Crystal & System & Functional & Remark & Net Mo growth per cycle (400 °C) [atoms/nm²] & Net Si growth per cycle (400 °C) [atoms/nm²] \\
\hline
thermal ALD of MoSi2 on Si-terminated hexagonal MoSi2(10-11) from Mo((CH3)3CN)2(N(CH3)2)2, then SiH4, then H2 & doses: 10 Pa for 2 s then 100 Pa for 10 s then 100 Pa for 10 s, with 5 s purges & a mean-field microkinetic model on RPBE//rev-vdW-DF2 (worse than guessing on published processes) & this model missed its lab check; growth from the precursor alone may be false; the model has no sink for the precursor's carbon, so any that stays limits growth; saturation is unsure, as dense layers rebuild the surface; no growth of MoSi2; that may be false, as this functional puts deposition too far uphill & 0.00 & 0.00 \\